PBEsol predicts that La2MnPd3Sb4 (space group #21) (remark: not the ground state) has a near-Fermi-level density of states (DOS, window half-width ≈ 0.4 eV) of 0.559 states/eV per atom, a spin polarisation in the vicinity of the Fermi level of -29.14 % and a maximum site-projected spin moment of 3.534 μ_B. LDA predicts that the point defect V_Se^{0} in As3Se2 (space group #166) (35-atom supercell) has a near-Fermi-level density of states (DOS, window half-width ≈ 0.4 eV) of 0.357 states/eV per atom. rVV10 gives a neutral Cl vacancy in ThOHCl (space group R-3m) (32-atom cell, from the pure elements) a formation energy of 4.4 eV. r²SCAN+rVV10 gives an atomically thin sheet of germanium(II) oxide (space group #44) (1-layer-thick film) a cleavage energy Ecl of 0.1 J/m². r2SCAN gives the (010) surface of Cd5STe4 (space group Cm) (9.0 Å film) a calculated Eg (direct) of 1.872 eV. PBEsol gives TaIr2 (space group #141) a B0 of 331 GPa. LDA gives a neutral B vacancy (next to 4 P) in Al3B3P4As2 (space group P3m1) (48-atom cell) a calculated electronic gap between occupied and empty levels of 0.000 eV. PBEsol+DMFT gives CdCoC2O6 (space group #148) a largest paramagnetic-state d-shell local moment at long times of 2.862 μ_B and a largest instantaneous d-shell magnetic moment of 2.886 μ_B. mBEEF predicts that a BeCdZnTe3(11-20) slab (space group #156) (6.4 Å thin film) (remark: doubtful: it includes the strain energy of another functional's geometry) has a surface energy γ of 0.2 J/m². PBEsol predicts that Y3RhPd2Ga3 (space group #189) has a near-Fermi-level density of states (DOS, window half-width ≈ 0.4 eV) of 0.677 states/eV per atom. PBEsol gives a neutral Al-on-Co antisite in CoGa4Al (space group I4/mcm) (24-atom cell) a near-Fermi-level density of states (DOS, window half-width ≈ 0.4 eV) of 0.291 states/eV per atom. PBEsol gives the point defect Sc_Gd (site 1 of 3) in B-gadolinium(III) oxide (8.33% Sc doping) a cell spin magnetic moment of 77 μ_B and a maximum site-projected spin moment of 6.856 μ_B.